DFT results

When AgCuTl₂S₄ [I-42m, No. 121] is calculated with HISS, the calculated band gap is 0.69 eV. When Na₂AgTlBr₃Cl₃ [P1, No. 1] is calculated with TASK (remark: doubtful: the cell may not be fully relaxed), the calculated band gap is 1.03 eV. When BaPdTe [F-43m, No. 216] is calculated with MS2, the calculated band gap is 0.73 eV. When Y₂Ge₂O₇ [P2₁/m, No. 11] is calculated with SOGGA11, the calculated band gap is 4.94 eV. When zinc-blende CdSe [F-43m] (+1.5% uniaxial strain along [111]) is calculated with HSE06 hybrid DFT, the calculated band gap is 1.46 eV. Experimentally, unstrained CdSe (sphalerite, F-43m) has a band gap of 1.7 eV (300 K, direct). We ran DD-RSH-CAM on wurtzite ZnS [P63mc] (-1.6% uniaxial strain along [11-20]) and found that its calculated band gap is 3.97 eV. When unstrained ZnS (2H, P63mc) is measured, the band gap is 3.91 eV (2 K, gap at Gamma). We ran PBEsol+D3 on Mg₃CdZn₄Se₈ [P3m1, No. 156] and found that its calculated band gap is 1.15 eV. We ran HSE06 hybrid DFT on Ca2Co3Cu [R-3m] and found that its calculated band gap is 0.00 eV. When CoB [Pnma] (+3% shear strain between [001] and [010]) is calculated with DFT (PBEsol), the calculated band gap is 0.00 eV. Experiment gives unstrained CoB (Pnma) a band gap of 0 eV (a metal, no gap). We ran r2SCAN+D3(BJ) on Sc₂ZnO₄ [R3m, No. 160] (P = 12 GPa) and found that its calculated band gap is 3.15 eV. When CsVOCl₄ [C2, No. 5] is calculated with N12-SX, the calculated band gap is 2.59 eV. We ran GW (G₀W₀@r2SCAN) on Sr₃Ga₃Ge₂SbO₁₄ [P321, No. 150] (under biaxial strain of +3% in the (0001) plane, other dimensions fixed) and found that its calculated band gap is 5.22 eV. We ran evGW0@r2SCAN on K₃PS₃ [R3m, No. 160] and found that its calculated band gap is 4.87 eV. When Ge₂S₂SeTe [P3m1, No. 156] is calculated with r2SCAN+rVV10, the calculated band gap is 0.00 eV. We ran DD-PBE0 on Al₂O₃ [P6₃/mmc, No. 194] and found that its calculated band gap is 7.82 eV. Measurements on Al2O3 (sapphire, R-3c) find a band gap of 8.86 eV (perpendicular orientation). We ran LDA (VWN) on Ti₂NbCu₆ [P6/mmm, No. 191] and found that its calculated band gap is 0.00 eV. When delafossite YCuO₂ [R-3m, No. 166] is calculated with HSE06 hybrid DFT, the calculated band gap is 3.95 eV. In the lab, YCuO2 (phase not stated) shows an optical gap of 3.5 eV. When Ca2BiBr [R-3m] (+1% uniaxial strain along [0001]) is calculated with HSE06 hybrid DFT, the calculated band gap is 1.13 eV. When Sc₂InN₃ [P-3m1, No. 164] (uniaxial [0001] strain of +1%, laterally clamped) is calculated with GW (G₀W₀@r2SCAN), the calculated band gap is 2.03 eV. We ran r2SCAN+rVV10 on Pd₄InGaAl₄ [C2/m, No. 12] and found that its calculated band gap is 0.00 eV. We ran HSE06 hybrid DFT on LiInZrSe3 [P21/m] and found that its calculated band gap is 0.95 eV. When ZrCo2P2 [I4/mmm] is calculated with HSE12, the calculated band gap is 0.00 eV. We ran HSE06 hybrid DFT on ordered In₀.₆Al₀.₄Sb [I-4m2, No. 119] and found that its calculated band gap is 0.96 eV. We ran GW (G₀W₀@HSE06) on tetragonal BaO₂ and found that its calculated band gap is 4.47 eV.